| compound | system | functional | remark | solute segregation energy from its most stable site in bulk Ir to the most favourable segregation site (negative for exothermic segregation) [eV] |
|---|---|---|---|---|
| Ti segregated at the fcc Ir Σ5 (310)[001] symmetric tilt GB | solute concentration per unit boundary area: 1.07 nm⁻² | DFT (r2SCAN) | this method missed its lab check | -0.24 |